Computed values

r²SCAN+U run on Bi2MnF11 in C2/c finished: quadrupole coupling size (Mn) = 26.3 MHz, highest NQR line (Mn) = 7.86 MHz
DFT-r2SCAN run on CaNiSi in C2/m finished: quadrupole coupling size (Ni) = 9.75 MHz, highest NQR line (Ni) = 4.89 MHz, field gradient Vzz (Si) = 3.70 ×10²¹ V/m², field gradient's asymmetry (Si) = 0.69
DFT-r2SCAN run on Ru2Rh4Pd in R-3m finished: quadrupole coupling size (Pd) = 41.9 MHz, highest NQR line (Pd) = 12.6 MHz
DFT-r2SCAN run on CaMn6GaGe5 in P-6m2 finished: quadrupole coupling size (Mn) = 42.8 MHz, highest NQR line (Mn) = 12.7 MHz, field gradient Vzz (Ga) = -13.9 ×10²¹ V/m², field gradient's asymmetry (Ga) = 0.16, quadrupole coupling size (Ga) = 57.6 MHz, highest NQR line (Ga) = 28.9 MHz
DFT-r2SCAN run on TiCrB2 in Amm2 finished: quadrupole coupling size (Cr) = 8.88 MHz, highest NQR line (Cr) = 4.85 MHz
DFT-r2SCAN run on Cs2AlU3O12 in R-3m finished: quadrupole coupling size (Al) = 1.08 MHz, highest NQR line (Al) = 0.324 MHz
r²SCAN+rVV10 run on C12H2F8N2 in P21/c finished: quadrupole coupling size (N) = 5.53 MHz, highest NQR line (N) = 4.42 MHz
DFT-r2SCAN run on NaBa4Ga2B8O18Br3 in P42nm finished: quadrupole coupling size (Ba) = 51.5 MHz, highest NQR line (Ba) = 29.2 MHz, field gradient Vzz (Ga) = -1.64 ×10²¹ V/m², field gradient's asymmetry (Ga) = 0.12, quadrupole coupling size (Ga) = 6.78 MHz, highest NQR line (Ga) = 3.40 MHz
DFT-r2SCAN run on Ti2Mn2IrPtAl2 in P-4m2 finished: quadrupole coupling size (Al) = 0.555 MHz, highest NQR line (Al) = 0.152 MHz
DFT-r2SCAN run on GdCuAl in P-62m finished: quadrupole coupling size (Al) = 2.69 MHz, highest NQR line (Al) = 0.791 MHz
r²SCAN+rVV10 run on HfGeSe3 in Pnma finished: quadrupole coupling size (Ge) = 23.0 MHz, highest NQR line (Ge) = 3.79 MHz
DFT-r2SCAN run on FeRhPdPt in I-4m2 finished: quadrupole coupling size (Pd) = 23.9 MHz, highest NQR line (Pd) = 7.17 MHz
r²SCAN+U run on InCrAsO6 in P42nm finished: quadrupole coupling size (Cr) = 30.7 MHz, highest NQR line (Cr) = 15.5 MHz, field gradient Vzz (As) = 1.67 ×10²¹ V/m², field gradient's asymmetry (As) = 0.89, quadrupole coupling size (As) = 12.6 MHz, highest NQR line (As) = 7.08 MHz
DFT-r2SCAN run on Y2O2(CN2) in P63/mmc finished: quadrupole coupling size (O) = 0.438 MHz, highest NQR line (O) = 0.131 MHz, field gradient Vzz (N) = 1.53 ×10²¹ V/m², field gradient's asymmetry (N) = 0.00, quadrupole coupling size (N) = 0.757 MHz, highest NQR line (N) = 0.567 MHz
DFT-r2SCAN run on CaPd2Ag in P4/mmm finished: quadrupole coupling size (Pd) = 148 MHz, highest NQR line (Pd) = 44.0 MHz, field gradient Vzz (Ag) = -8.33 ×10²¹ V/m², field gradient's asymmetry (Ag) = 0.00
r²SCAN+rVV10 run on (O2)Zn2F6 in P2/c finished: quadrupole coupling size (O) = 9.28 MHz, highest NQR line (O) = 2.71 MHz